Computed values

crystal; symmetry; case; method; result
Cu₆CrO₈; Fm3̄m; temperature: 300; Boltzmann equation in r2SCAN+U; mode-averaged phonon linewidth normalized by frequency at 300 K in r2SCAN with a Hubbard U correction 1.4 %
Mg2VO3; C2/m; temperature: 300; Boltzmann equation in r2SCAN+U; mode-averaged phonon linewidth normalized by frequency at 300 K in r2SCAN with a Hubbard U correction 0.6 %
LiUO3; R3c; -; Boltzmann equation in r2SCAN+U; mode-averaged phonon linewidth normalized by frequency at 300 K in r2SCAN with a Hubbard U correction 22.7 %
NiAsO₃; P2₁/c; temperature: 300; Boltzmann equation in r2SCAN+U; mode-averaged phonon linewidth normalized by frequency at 300 K in r2SCAN with a Hubbard U correction 5.9 %
Mg4VO5; R-3m; temperature: 300; Boltzmann equation in r2SCAN+U; "mode-averaged phonon linewidth normalized by frequency at 300 K in r2SCAN with a Hubbard U correction 0.7 %; κC/(κP + κC) at T = 300 K (r2SCAN+U phonon BTE) 1.94 %"
spinel CoFe2O4; Fd-3m; -; Boltzmann equation in r2SCAN+U; mode-averaged phonon linewidth normalized by frequency at 300 K in r2SCAN with a Hubbard U correction 1.7 %
BiNiIO₆; P312; temperature: 300; Boltzmann equation in r2SCAN+U; "mode-averaged phonon linewidth normalized by frequency at 300 K in r2SCAN with a Hubbard U correction 1.4 %; κC/(κP + κC) at T = 300 K (r2SCAN+U phonon BTE) 3.70 %"
In₃VO₆; Ia3̄; temperature: 300; Boltzmann equation in r2SCAN+U; "mode-averaged phonon linewidth normalized by frequency at 300 K in r2SCAN with a Hubbard U correction 4.9 %; κC/(κP + κC) at T = 300 K (r2SCAN+U phonon BTE) 43.31 %"
LaMoO₃; Pnma; temperature: 300; Boltzmann equation in r2SCAN+U; "mode-averaged phonon linewidth normalized by frequency at 300 K in r2SCAN with a Hubbard U correction 2.2 %; κC/(κP + κC) at T = 300 K (r2SCAN+U phonon BTE) 7.14 %"
Mg3NiO4; Pm-3m; -; Boltzmann equation in r2SCAN+U; mode-averaged phonon linewidth normalized by frequency at 300 K in r2SCAN with a Hubbard U correction 0.9 %